DFT results

When Si(Cr) in chromium aluminium carbide MAX phase (1-in-16 replacement) is calculated with PBEsol+DMFT, the largest lasting moment of a d shell in the paramagnet is 0.703 μB and the largest instantaneous moment of a d shell is 2.060 μB.
When Mo(Cr) in PdCrO4 [I4_1md, #109] (1-in-4 replacement) is calculated with PBEsol+DMFT, the largest lasting moment of a d shell in the paramagnet is 2.792 μB and the largest instantaneous moment of a d shell is 2.997 μB.
When a thin film exposing the (100) face of V2MnPd8 (ca. 13 Å thick, in the ordered crystal's own setting, outermost Pd sites occupied by Au) is calculated with PBEsol+DMFT, the largest lasting moment of a d shell in the paramagnet is 3.977 μB and the largest instantaneous moment of a d shell is 4.062 μB.
We ran PBEsol+DMFT on neutral v(Cr) (site 1 of 3) in pseudo-hollandite TlCr5S8 (calculated in a cell of 28 atoms) (remark: not the ground state) and found that its largest lasting moment of a d shell in the paramagnet is 3.025 μB and its largest instantaneous moment of a d shell is 3.268 μB.
When ScRhAu2 (100) [I-4m2, #119] (d_slab = 8.1 Å) is calculated with PBEsol+DMFT, the largest lasting moment of a d shell in the paramagnet is 0.073 μB, the largest instantaneous moment of a d shell is 1.149 μB and the mass enhancement of the quasiparticles is 1.061.
We ran PBEsol+DMFT on Hf2Ti2VSe10 [C2/m, #12] and found that its largest lasting moment of a d shell in the paramagnet is 1.267 μB, its largest instantaneous moment of a d shell is 2.074 μB and its mass enhancement of the quasiparticles is 1.775.
When Ru2CoCu4Al [R3m, #160] is calculated with PBEsol+DMFT, the largest lasting moment of a d shell in the paramagnet is 1.460 μB and the largest instantaneous moment of a d shell is 1.825 μB.
We ran PBEsol+DMFT on MgCrIn5 [P4/mmm, #123] and found that its largest lasting moment of a d shell in the paramagnet is 3.688 μB and its largest instantaneous moment of a d shell is 3.878 μB.